DFT results

With optB88-vdW, we obtain for Cr4NbTa (space group P63mc, no. 186) (remark: doubtful: it includes the strain energy of another functional's geometry) an energy of mixing from TaCr2 and NbCr2 in the P63/mmc structure of -0.169 meV/atom.